r²SCAN gives the (001) surface of Cu2BeSnS4 in I-42m a VBM depth below vacuum of 4.85 eV. r²SCAN predicts that the (100) surface of CoGeS in P21/c (no spin) has a VBM depth below vacuum of 4.39 eV. r²SCAN predicts that Ti8O13(11-23) in No. 148 has a VBM depth below vacuum of 3.70 eV. r²SCAN predicts that the (010) surface of clinohedrite (CaZnSiO4·H2O) has a VBM depth below vacuum of 5.72 eV. r2SCAN+rVV10 predicts that ScTl3Se3(001) in No. 11 has a VBM depth below vacuum of 4.19 eV. r²SCAN gives ZnCdGe2P4(100) in No. 82 a VBM depth below vacuum of 5.20 eV. r²SCAN gives WY6O12(0001) in No. 148 a VBM depth below vacuum of 6.16 eV. r²SCAN predicts that NbLaSr2O6(11-2) in No. 14 has a VBM depth below vacuum of 5.52 eV. r²SCAN predicts that the (100) surface of SmVO4 in I41/amd (remark: 4f levels left out) has a VBM depth below vacuum of 7.47 eV. r2SCAN+rVV10 predicts that the (010) surface of C3O6N8 in P21212 has a VBM depth below vacuum of 7.72 eV. r2SCAN+rVV10 predicts that ZnTeO4(011) in No. 14 has a VBM depth below vacuum of 7.68 eV. r²SCAN predicts that the (110) surface of YGG (yttrium gallium garnet) has a VBM depth below vacuum of 5.97 eV. r²SCAN predicts that Ga2Sr2O5(100) in No. 61 has a VBM depth below vacuum of 4.88 eV. r²SCAN gives AsIO5(20-1) in No. 15 a VBM depth below vacuum of 7.52 eV. r²SCAN predicts that Cr3La2Sr2SbO12(001) in No. 12 has a VBM depth below vacuum of 3.52 eV. r2SCAN+rVV10 gives Bi4P6Se18(001) in No. 2 a VBM depth below vacuum of 5.88 eV.